Calculated properties

| formula | symmetry | case | method | result |
|---|---|---|---|---|
| La2Ni2SnSiN2 | P4mm | - | HSE06 | elastic stiffness constant C33 241.6 GPa; elastic stiffness constant C44 77.88 GPa; Poisson's ratio νH in the Hill approximation 0.310; longitudinal acoustic velocity (polycrystalline average) 5.330 km s⁻¹; polycrystalline shear wave velocity 2.794 km s⁻¹; ΘD (elastic) 365.7 K |
| TaNiGa2 | P4/mmm | - | PBEsol | elastic stiffness constant C33 269.5 GPa; elastic stiffness constant C44 102.3 GPa; Poisson's ratio νH in the Hill approximation 0.302; longitudinal acoustic velocity (polycrystalline average) 5.067 km s⁻¹; polycrystalline shear wave velocity 2.700 km s⁻¹; ΘD (elastic) 371.3 K |
| RhTeBr | P3m1 | - | r2SCAN+rVV10 | elastic stiffness constant C33 27.71 GPa; elastic stiffness constant C44 8.64 GPa; Poisson's ratio νH in the Hill approximation 0.289 |
| ZrAu4 | I4/m | - | PBEsol | elastic stiffness constant C33 203.4 GPa; elastic stiffness constant C44 66.28 GPa; Poisson's ratio νH in the Hill approximation 0.382; longitudinal acoustic velocity (polycrystalline average) 3.717 km s⁻¹; polycrystalline shear wave velocity 1.624 km s⁻¹; ΘD (elastic) 210.1 K |
| α-GaAgO2 | R-3m | - | r2SCAN | elastic stiffness constant C33 451.1 GPa; elastic stiffness constant C44 13.56 GPa; Poisson's ratio νH in the Hill approximation 0.362 |
| BaYRe4P4 | P4/mmm | at 3 GPa | r2SCAN | elastic stiffness constant C33 155.1 GPa; elastic stiffness constant C44 48.45 GPa; Poisson's ratio νH in the Hill approximation 0.312; longitudinal acoustic velocity (polycrystalline average) 4.525 km s⁻¹; polycrystalline shear wave velocity 2.367 km s⁻¹; ΘD (elastic) 300.1 K |
| Mn2GeBr6 | P-31m | - | r2SCAN+rVV10 | elastic stiffness constant C33 23.93 GPa; elastic stiffness constant C44 5.91 GPa; maximum site-projected spin moment 4.504 μ_B; Poisson's ratio νH in the Hill approximation 0.280 |
| KGaBiH | P3m1 | - | r2SCAN | elastic stiffness constant C33 27.01 GPa; elastic stiffness constant C44 13.72 GPa; Poisson's ratio νH in the Hill approximation 0.223; longitudinal acoustic velocity (polycrystalline average) 3.033 km s⁻¹; polycrystalline shear wave velocity 1.810 km s⁻¹; ΘD (elastic) 201.4 K |